{"formula": "alpha-Si3N4", "case": "substitutional antimony on the silicon site (Sb(Si)) (site 2 of 2), substituted fraction x = 1/12", "xc": "DFT (r2SCAN)", "remark": "doubtful: it includes the strain energy of another functional's geometry", "substitution energy [eV]": 7.0}